Zr<sub>2</sub>Co<sub>3</sub>Al(10-10) surface (P6<sub>3</sub>/mmc), d<sub>slab</sub> = 8.7 Å; DFT (r2SCAN); mean nearest-neighbour (NN) spacing: 2.492 angstrom; geometric slab thickness excluding atomic radii: 7.337 angstrom; minimum nearest-neighbour distance: 2.273 angstrom